Calculated properties

Task: estimate the GGA-PBEsol result for Cs₂LiAgBrCl₃ in Pmm2, no. 25.
Answer: bulk modulus 20 GPa